Au3Cu3Sn2 in Amm2 (+4.5% uniaxial strain along [100]) was studied in DFT (LDA), where its calculated E<sub>gap</sub> equals 0.00 eV.

CuCdPdLa in No. 216 was studied in DFT-PBE, where its calculated E<sub>gap</sub> equals 0.00 eV.

Within DFT-PBE, Nb<sub>2</sub>TaAsO<sub>10</sub> in No. 6 (remark: doubtful: it relaxed to a cell whose proportions differ from the given one's by over 8%) is found to have a calculated E<sub>gap</sub> of 1.32 eV.

Within PBE+D3(BJ), GaIn<sub>3</sub>Se<sub>3</sub>S in No. 156 is found to have a calculated E<sub>gap</sub> of 0.40 eV.

As measured, unstrained GaP (zincblende, F-43m) has a band gap of 2.25 eV (300 K). Within HSE06@PBE, zinc-blende GaP (-1.2% isotropic strain within the (001) plane) is found to have a calculated E<sub>gap</sub> of 2.18 eV.

Al<sub>3</sub>P<sub>2</sub>As in No. 119 was studied in GW (G0W0@PBE), where its calculated E<sub>gap</sub> equals 2.17 eV.

Ge<sub>2</sub>SiC in No. 156 (4 GPa) was studied in DFT-PBE, where its calculated E<sub>gap</sub> equals 0.00 eV.

AlBNP in No. 187 (1 GPa) was studied in HSE06@PBE, where its calculated E<sub>gap</sub> equals 1.24 eV.

GeSi<sub>3</sub>O<sub>8</sub> in No. 5 (+2% isotropic strain within the (001) plane) was studied in PBEsol+D3(BJ), where its calculated E<sub>gap</sub> equals 4.83 eV.

Within DFT-PBEsol, H<sub>2</sub>ZnSO<sub>5</sub> in No. 2 is found to have a calculated E<sub>gap</sub> of 4.43 eV.

Within DFT-r2SCAN, AuMnP in P-62m is found to have a calculated E<sub>gap</sub> of 0.00 eV.

Al<sub>2</sub>Ga<sub>2</sub>Sb<sub>3</sub>P in No. 156 (under biaxial strain of +3% in the (0001) plane, other dimensions fixed) was studied in PBE+D3(BJ), where its calculated E<sub>gap</sub> equals 0.00 eV.